| Compound | Space group | Case | Theory | Result |
|---|---|---|---|---|
| InGaSb2 | P3m1 | (11-20) surface, 6.7 Å film | PBEsol | mean distance to the nearest neighbour 2.683 Å; distance between the film's outermost nuclei 5.101 Å; shortest distance between two atoms 2.619 Å |
| B2 ruthenium aluminide (110) surface | #221 | 6.4 Å thick layer | PBE | mean distance to the nearest neighbour 2.581 Å; distance between the film's outermost nuclei 4.214 Å; shortest distance between two atoms 2.575 Å |
| HgZnTe2 | R3m | (11-20) surface, 4.5 Å film | PBE | mean distance to the nearest neighbour 2.657 Å; distance between the film's outermost nuclei 2.958 Å; shortest distance between two atoms 2.599 Å |
| Ni$_{2}$V | - | film, in (001) orientation,, ca. 8 Å thick, outermost nickel exchanged for platinum | PBEsol | mean distance to the nearest neighbour 2.446 Å; height between the outermost atoms 6.469 Å; distance from a replaced site to the nearest atom of the rest of the film 2.568 Å |
| trigonal Te | P3221 | (0001) surface, 15.9 Å film | PBEsol | mean distance to the nearest neighbour 2.839 Å; distance between the film's outermost nuclei 13.10 Å; shortest distance between two atoms 2.761 Å |
| NiPtSi$_{2}$ (100) surface | #31 | 5.2 Å thick layer | LDA | mean distance to the nearest neighbour 2.275 Å; distance between the film's outermost nuclei 3.397 Å; shortest distance between two atoms 2.213 Å |
| Nb2O5 | Pmmn | (010) surface, 6.4 Å film | PBEsol | mean distance to the nearest neighbour 1.871 Å; distance between the film's outermost nuclei 4.572 Å; shortest distance between two atoms 1.824 Å |
| rock-salt zirconium mononitride (001) surface | - | 4.6 Å thick layer | PBEsol | mean distance to the nearest neighbour 2.208 Å; distance between the film's outermost nuclei 2.298 Å; shortest distance between two atoms 2.208 Å |
| LiNa$_{2}$N$_{3}$O$_{6}$ (010) surface | #44 | 10.3 Å thick layer | PBEsol | mean distance to the nearest neighbour 1.520 Å; distance between the film's outermost nuclei 8.533 Å; shortest distance between two atoms 1.261 Å |
| ZnGdSi (11$\bar{2}$0) surface | #187 | 4.1 Å thick layer | PBEsol | mean distance to the nearest neighbour 2.587 Å; distance between the film's outermost nuclei 2.520 Å; shortest distance between two atoms 2.421 Å |
| MoV$_{2}$WO$_{10}$ | #81 | ultrathin sheet, 1L | PBE+D3(BJ) | mean distance to the nearest neighbour 1.719 Å; height between the outermost atoms 6.396 Å; lattice constant a 6.519 Å |
| Zn$_{2}$MgO$_{3}$ (010) surface | #44 | 9.8 Å thick layer | PBE | mean distance to the nearest neighbour 1.946 Å; distance between the film's outermost nuclei 8.082 Å; shortest distance between two atoms 1.876 Å |